{"formula": "betaII-lithium iron orthosilicate", "case": "Fe-site Sb (SbFe), 1 in 4", "xc": "DFT-PBEsol", "substitution energy [eV]": 1.72}
{"formula": "Hf₂ZrCo₄Si₄", "sg": "#71", "case": "neutral Si-on-Co antisite (SiCo), 33-atom cell, from the pure elements", "xc": "DFT (r2SCAN)", "formation energy [eV]": 0.38}
{"formula": "CoPd₅(1 0 0) surface", "sg": "#65", "case": "7.6 Å film", "xc": "DFT-PBEsol", "surface energy [J/m2]": 2.00}
{"formula": "L21 Co₂FeAl", "case": "Co-site Ti (TiCo), 1 in 16", "xc": "DFT (LDA)", "remark": "doubtful", "density of states within about 0.4 eV of the Fermi level [states/eV per atom]": 0.717, "spin polarisation near the Fermi level [%]": -30.53, "net spin moment of the cell [μB]": 34.48, "largest spin moment on one atom [μB]": 2.576}
{"formula": "LaAu₂AgAl₂", "sg": "#164", "xc": "HSE12", "density of states within about 0.4 eV of the Fermi level [states/eV per atom]": 0.378}
{"formula": "Nb7Au", "sg": "P4/mmm", "case": "Ti substituting for Nb (site 3 of 3), 1 in 28", "xc": "DFT (r2SCAN)", "lattice constant a [Å]": 6.523, "lattice constant c [Å]": 3.356, "mean distance from the doped site to its 14 nearest neighbours [Å]": 3.030, "change in volume per atom [%]": -0.245}
{"formula": "Sr3CaZn2", "case": "(110) film, about 8 Å thick, with Ba for the outermost Ca", "xc": "hybrid DFT (HSE06)", "density of states within about 0.2 eV of the Fermi level [states/eV per atom]": 0.866}
{"formula": "CeOsSi₃", "sg": "#107", "xc": "SCAN", "density of states within about 0.4 eV of the Fermi level [states/eV per atom]": 1.074}